iron(II) selenide (space group P4/nmm), on the lattice of FeTe
functional: DFT-LDA
remark: without LO-TO splitting
maximum zone-center phonon frequency (no LO-TO splitting): 361 cm⁻¹

Al2 La1 Lu1 O6 (space group R32)
functional: MACE-MPA-0 (machine-learned potential)
V/N: 10.6 Å^3/atom